formula & space group & case & method & remark & result & observed \\
\hline
PbTe$_2$ & I4/mcm, no. 140 & sheared by +4.5% between the [110] and [001] axes & TASK & doubtful: the gap is so narrow that the bands may be crossed or inverted & computed minimum vertical band gap 0.649 eV & - \\
S & C222$_1$, no. 20 & - & HSEsol & - & computed energy gap 2.6 eV & S (native sulfur, Fddd): band gap = 2.6 eV (approximate) \\
ordered In$_{0.5}$Ga$_{0.25}$Al$_{0.25}$Sb & P-4m2, no. 115 & - & DFT-PBEsol & - & volume per atom 32 Å³ per atom & - \\
CrCoGe & P6$_3$/mmc, no. 194 & - & PET-OMat-S (machine-learned potential) & - & E$_f$ -0.1 eV atom⁻¹ & - \\
Mg$_2$ZrCu$_4$Ge & P4/mmm, no. 123 & - & hybrid DFT (HSE06) & without LO-TO splitting & highest phonon wavenumber at q = 0 (without LO–TO splitting) 303 1/cm & - \\
AlAsO4 & Cmcm & - & DFT (LDA) & - & effective mass of electrons 0.39 m₀ & - \\
CsCuCl$_2$ & P4/nmm, no. 129 & - & DFT (r2SCAN) & - & effective mass of electrons 0.34 m₀ & - \\
ordered Ta$_{0.5}$Nb$_{0.5}$W$_{0.5}$Mo$_{0.5}$ & P4mm, no. 99 & - & hybrid DFT (HSE06) & - & density of states within about 0.2 eV of the Fermi energy 0.592 states/eV per atom; average v$_F$ 7.371 10⁵ m/s; shear modulus (VRH average) 65.30 GPa; Hill Young's modulus E$_H$ 180.2 GPa; C$_{11}$ 395.5 GPa; C$_{12}$ 178.3 GPa & Ta0.5Nb0.5W0.5Mo0.5 (Im-3m): Young's modulus = 220 GPa \\